Computed values

Within r²SCAN+rVV10, a (100)-oriented surface of Ba3AlSb3 (#64) is found to have a γ_surf of 0.4 J/m^2.
Within r²SCAN+rVV10, a (001)-oriented surface of stannite Cu2CdSnS4 (remark: may be polar) is found to have a γ_surf of 1.2 J/m^2.
Within r2SCAN, a (11-20)-oriented surface of Y2Co17 (#166) is found to have a γ_surf of 2.2 J/m^2.
Within r2SCAN, the (110) surface of CsLiCrO4 (F-43m) (no spin) is found to have a γ_surf of 0.4 J/m^2.
The (100) surface of YBe2B4O8(BO3) (Pna21) was studied in r2SCAN, where its γ_surf equals 1.2 J/m^2.
Within r²SCAN+rVV10, a (110)-oriented surface of chalcopyrite LiInSe2 is found to have a γ_surf of 0.6 J/m^2.
Within r2SCAN, the (10-3) surface of CaLaMgTaO6 (P21) is found to have a γ_surf of 1.4 J/m^2.
Within r2SCAN, a (321)-oriented surface of SrPd2Au4 (#139) is found to have a γ_surf of 1.0 J/m^2.
A (123)-oriented surface of In2GeTe4 (#82) was studied in r²SCAN+rVV10 (remark: may be polar), where its γ_surf equals 0.3 J/m^2.
Within r²SCAN+rVV10, the (001) surface of Te2BrCl (C2/m) is found to have a γ_surf of 0.1 J/m^2.
Within r²SCAN+U, a (100)-oriented surface of Cs3MoF6 (#225) (remark: perhaps lowered by a distortion) is found to have a γ_surf of 0.3 J/m^2.
The (332) surface of La2Rh3Bi2 (I213) was studied in r²SCAN+rVV10, where its γ_surf equals 1.1 J/m^2.
A (110)-oriented surface of ZrNbRh6 (#225) was studied in r2SCAN, where its γ_surf equals 2.6 J/m^2.
The (001) surface of Zr4GeSb7 (Pm) was studied in r2SCAN, where its γ_surf equals 0.9 J/m^2.
A (132)-oriented surface of InAl2P3 (#44) was studied in r2SCAN, where its γ_surf equals 0.9 J/m^2.
Within r2SCAN, a (331)-oriented surface of ordered Zr0.5Ti0.5W2 (#216) is found to have a γ_surf of 3.2 J/m^2.